Simulation summary

Q: What does HSE06 give for HfSn2PtS8 (space group P3m1) (+1.2% biaxial strain in the (0001) plane)?
A: The strong optical absorption onset E_onset at 10 μm⁻¹ is 2.451 eV, the R(589 nm) is 29.69 %, the index of refraction n for 589 nm light is 3.394, the optical constant k at λ = 589 nm is 0.027, the index of refraction n for 193 nm light is 2.629 and the optical constant k at λ = 193 nm is 1.862.